Simulation summary

Calculations on CuAuWTe₄ (P-42c, tetragonal) (temperature: 300) with Boltzmann equation in PET-MAD, on a structure that the potential relaxed and DFT didn't yield a MLIP-BTE fraction of phonon thermal conductivity arising from intermode tunneling at 300 K of 5.12 %, a four-phonon scattering fraction for heat-carrying phonons at 300 K (BTE, MLIP) of 12.1 %, a phonon MFP at 50% of cumulative κL at 300 K from the Boltzmann transport equation with an MLIP of 29.4 nm, an a-axis lattice thermal conductivity at 300 K (BTE, machine-learned potential) of 1.06 W m-1 K-1, a lattice thermal conductivity along the b axis at 300 K from the Boltzmann transport equation with a machine-learning potential of 1.06 W m-1 K-1 and a κL along c at 300 K (MLIP-BTE) of 1.73 W m-1 K-1.
Calculations on P₄Se₃ (Pnma, orthorhombic) with Boltzmann transport with scattering in proportion to the density of states (r²SCAN's bands fitted to HSE06's, with spin-orbit coupling) yield a thermoelectric power for 10²¹ electrons/cm³ at 600 K assuming a relaxation time inversely proportional to the density of states of -23 uV/K and a p-type Seebeck coefficient S (p = 10²¹ cm⁻³, T = 600 K, τ⁻¹ ∝ DOS) of 32 uV/K.
Calculations on the (001) surface of Co₁₇Al₁₅ (P4/mmm, tetragonal) with r²SCAN yield a surface energy of 2.4 J/m².
With r²SCAN, we obtain for CdS (R3m, rhombohedral) (temperature: 300) a r2SCAN-BTE phonon thermal conductivity at 300 K, maximised over all directions of 10.52 W m-1 K-1, a Tr(κL)/3 of the isotopically pure material at 300 K (BTE, r2SCAN functional) of 10.88 W m-1 K-1, a r2SCAN BTE 4ph share of heat-carrying phonon scattering at T = 300 K of 34.1 %, a phonon mean free path at 50% cumulative lattice thermal conductivity at 300 K (BTE, r2SCAN) of 129.6 nm, a phononic thermal conductivity κph parallel to the crystallographic a axis at 300 K from the BTE at the r2SCAN level of 10.52 W m-1 K-1 and a b-axis κl at T = 300 K obtained by solving the BTE with the r²SCAN functional of 10.52 W m-1 K-1. When CdS (greenockite, P63mc) is measured, the thermal conductivity is 14 W/(m K) (in the basal plane).
With r²SCAN, we obtain for Ba₆PbO₈ (Fm-3m, cubic) a magnetization M of 0.0 μB per atom.
With r²SCAN+rVV10, we obtain for Li₂Cd₃GeTe₃Se₂S (P1, triclinic) a density ρ of 5.10 g/cc, an E_compound − E_competing phases of 32 meV/atom and an atomisation energy per atom of 2.98 eV per atom.
Calculations on CsKSb (Pnma) with r²SCAN yield an ion-clamped dielectric constant (r²SCAN) of 6.58.
With strained cells' levels (r²SCAN, without spin-orbit coupling), we obtain for Ca₄SbBr₅ (P2/m, monoclinic) a hole deformation potential Ξh of 3.0 eV.
Calculations on BaYbFe6Pt2Sb24 (R-3) with r²SCAN yield a shear modulus of 66 GPa and a Young modulus of 160 GPa.
With r²SCAN, we obtain for WRuB4 (Pmma) a density ρ of 9.93 g/cc, an E_compound − E_competing phases of -12 meV/atom, an atomisation energy per atom of 6.86 eV per atom and an electronic DOS g(EF) of 0.18 per eV per atom.
Calculations on BaTh₅P₄ (P-3m1, trigonal) with GGA-PBEsol yield a density ρ of 8.28 g/cc, an E_compound − E_competing phases of 132 meV/atom and an electronic DOS g(EF) of 0.81 per eV per atom.
Calculations on Ag₂HgSiTeS₃ (Cm, monoclinic) with r²SCAN+rVV10 yield a magnetization M of 0.0 μB per atom.